DFT results

## LaLuSi2Se6 [R3]
DD-RSH-CAM with spin-orbit coupling results
calculated energy band gap: 2.56 eV

## Al$_5$P$_3$Te$_3$ [#173]
HSE06 results
calculated energy band gap: 2.06 eV

## NaNb$_8$C$_6$As$_4$ [#6]
r2SCAN results
ΔH$_f$: -0.57 eV/atom

## Sc3RuBr4 [I4/m]
r2SCAN+rVV10 results
remark: the magnetic order is undecided
maximum local moment m$_{max}$: 0.08 μB
magnetization: 0.01 T
magnitude of the spin polarisation P at the Fermi energy: 13 %